First-principles data

Ni3Au/a-Al2O3 gate stack
functional: r2SCAN
remark: a learned potential made the glass; this method failed a lab check: effective work function on HfO₂
Φm,eff: 4.53 eV

AlNi/a-Al2O3 gate stack
functional: r2SCAN
remark: a learned potential made the glass; this method failed a lab check: effective work function on HfO₂
Φm,eff: 3.81 eV

Ga3Ir/a-ZrO2 gate stack
functional: r2SCAN
remark: a learned potential made the glass; this method failed a lab check: effective work function on HfO₂
Φm,eff: 3.78 eV

Be/a-ZrO2 gate stack
functional: r2SCAN
remark: a learned potential made the glass; this method failed a lab check: effective work function on HfO₂
Φm,eff: 3.71 eV

Ir3Zn/a-HfO2 gate stack
functional: r2SCAN
remark: a learned potential made the glass; this method failed a lab check: effective work function on HfO₂
Φm,eff: 4.52 eV

YZr on amorphous ZrO2
functional: r2SCAN
remark: a learned potential made the glass; this method failed a lab check: effective work function on HfO₂
Φm,eff: 3.56 eV

Hf3Ti/a-Al2O3 gate stack
functional: r2SCAN
remark: a learned potential made the glass; this method failed a lab check: effective work function on HfO₂
Φm,eff: 3.68 eV

MnTi on amorphous ZrO2
functional: r2SCAN
remark: a learned potential made the glass; this method failed a lab check: effective work function on HfO₂
Φm,eff: 3.79 eV

AlTi/a-ZrO2 gate stack
functional: r2SCAN
remark: a learned potential made the glass; this method failed a lab check: effective work function on HfO₂
Φm,eff: 3.78 eV

GaPt/a-Al2O3 gate stack
functional: r2SCAN
remark: a learned potential made the glass; this method failed a lab check: effective work function on HfO₂
Φm,eff: 4.33 eV

CuSi on amorphous ZrO2
functional: r2SCAN
remark: a learned potential made the glass; this method failed a lab check: effective work function on HfO₂
Φm,eff: 4.06 eV

W3Ir/a-Al2O3 gate stack
functional: r2SCAN
remark: a learned potential made the glass; this method failed a lab check: effective work function on HfO₂
Φm,eff: 4.21 eV

CoRu/a-ZrO2 gate stack
functional: r2SCAN
remark: a learned potential made the glass; this method failed a lab check: effective work function on HfO₂
Φm,eff: 4.51 eV

Ga3Y/a-HfO2 gate stack
functional: r2SCAN
remark: a learned potential made the glass; this method failed a lab check: effective work function on HfO₂
Φm,eff: 3.44 eV

AlGa/a-Al2O3 gate stack
functional: r2SCAN
remark: a learned potential made the glass; this method failed a lab check: effective work function on HfO₂
Φm,eff: 3.77 eV

MoNb/a-SiO2 gate stack
functional: r2SCAN
remark: a learned potential made the glass
Φm,eff: 3.93 eV
Φm,vac (separated metal slab): 3.90 eV
work of separation with slabs frozen at the interface geometry: 2.12 J/m^2